Calculated properties

Compound; Symmetry; System; Theory; Result; experiment
SrGdF5; P4/mmm; -; r2SCAN; largest spin moment on one atom 6.751 μB; -
cubic TeZn; -; +2.4% shear strain between [110] and [001]; HSE06; "calculated smallest direct gap 2.071 eV; hole mass (harmonic mean over directions) 0.252 m_e; energy relative to the unstrained cell 1.672 meV/atom; shear stress 0.768 GPa"; "unstrained TeZn (sphalerite, F-43m): band gap 2.2 eV; unstrained TeZn (zincblende, F-43m): hole mass 0.65 m_e (300 K)"
Nb2Os3Sn2; R3m; -2% uniaxial strain along [0001]; r2SCAN; "lattice constant a 4.492 Å; lattice constant c 21.26 Å; density 13.33 g/cm³; mean distance to the nearest neighbour 2.658 Å; shortest distance from Sn to its first shell of neighbours 2.634 Å; longest distance from Sn to its first shell of neighbours 3.311 Å"; -
Ir2Nb3Zr3; Pmm2; on the lattice of Ti3Nb3Ir2; PBEsol; "density of states within about 0.2 eV of the Fermi level 0.731 states/eV per atom; shear modulus (Hill average) 94.26 GPa; Young's modulus (Hill average) 255.8 GPa; Poisson's ratio (Hill average) 0.357; longitudinal speed of sound in a polycrystal 5.888 km/s; transverse speed of sound in a polycrystal 2.779 km/s"; -
C3H5NS2; P-1; at 1.5 GPa; PBE0; calculated band gap 4.51 eV; -
Be2SSe4Zn3; R3m; -; HSE06; volume 20.1 Å³ per atom; -
B2CNi2Sc; I4/mmm; -; PBEsol; "elastic constant C33 386.2 GPa; elastic constant C44 52.57 GPa; highest zone-centre vibration of the computed cell 1369 cm⁻¹; Poisson's ratio (Hill average) 0.345; longitudinal speed of sound in a polycrystal 7.543 km/s; transverse speed of sound in a polycrystal 3.673 km/s"; -
Ba2AsBr; R-3m; -; r2SCAN; mean electron mass 0.46 electron masses; -